First-principles data

We ran r2SCAN meta-GGA on the silver zinc lead sulfide Ag₂ZnPbS₄ [I4̄] ((001) biaxial strain, ε = -0.5%) and found that its lowest optical phonon at the zone centre (negative if imaginary) is 30.62 cm⁻¹.
When CdHg₂S₂Se [R3m] is calculated with Stillinger-Weber (force field), the lowest optical phonon at the zone centre (negative if imaginary) is 47.41 cm⁻¹.
When the calcium magnesium oxide Ca₂MgO₃ [Immm] (at 1.5 gigapascals) is calculated with GGA-PBEsol, the lowest optical phonon at the zone centre (negative if imaginary) is 88.19 cm⁻¹, the mean electronic relative permittivity is 3.752 and the long-wavelength refractive index (mean over directions) is 1.937.
We ran EAM (force field) on Ti3Pt4 [I4/mmm] (on the lattice of Ti3Cu4) (remark: doubtful: it relaxed to a cell whose proportions differ from the given one's by over 8%) and found that its lowest optical phonon at the zone centre (negative if imaginary) is 66.71 cm⁻¹.
We ran r2SCAN meta-GGA on the barium cadmium tungsten oxide Ba₂CdWO₆ [I4/m] (remark: doubtful: two programs disagree under PBEsol) and found that its lowest optical phonon at the zone centre (negative if imaginary) is 34.95 cm⁻¹.
When the magnesium mercury zinc telluride Mg₂HgZn₂Te₅ [R3m] (shear strain of +4.5% between the [0001] and [112̄0] directions) is calculated with r2SCAN meta-GGA, the lowest optical phonon at the zone centre (negative if imaginary) is 16.44 cm⁻¹.
We ran HSEsol on YScCu [I4mm] and found that its lowest optical phonon at the zone centre (negative if imaginary) is 115.8 cm⁻¹.
When In₄BAs₂PSb₂ [Cm] ((001) biaxial strain, ε = -1.6%) is calculated with GGA-PBEsol, the lowest optical phonon at the zone centre (negative if imaginary) is 24.37 cm⁻¹.